Calculated properties

## gaseous Zr(MeCp)(OMe)⁻, doublet, anion of: methoxo(methylcyclopentadienyl)zirconium
ωB97X-D3(BJ) results
remark: a ground state's spin is unsure
shortest Zr-C distance (center to ligand): 2.503 Å
longest Zr-C distance (center to ligand): 2.614 Å
Zr-O distance: 1.951 Å
MeCp-Zr-O angle: 178 degrees